Calculated properties

BiNO4 [Aem2] by HSE06+D3 => lattice constant a 9.797 Å, cell length b 5.739 Å, c-axis length 5.800 Å, crystallographic density D_x 5.845 g/cm^3, mean NN distance 1.564 Å, average spacing between neighboring layers 9.797 Å [measured: BiNO4 (phase not stated): density 4.93 g/cm³ (298 K)]
Ti3Pd2Al2 [R-3m] by SOGGA => near-Fermi-level density of states (DOS, window half-width ≈ 0.4 eV) 0.926 states/eV per atom, degree of spin polarisation around E_F 9.46 %, largest local magnetic moment (spin contribution) 0.868 μB
ZrAgZn2 [P4/mmm], Al dopant on a Zn site, substituted fraction x = 1/16 by hybrid DFT (HSE06) => substitution energy -0.4 eV
CaSnS2 [P4/nmm] by DFT (r2SCAN) => atomic volume 24 Å3/atom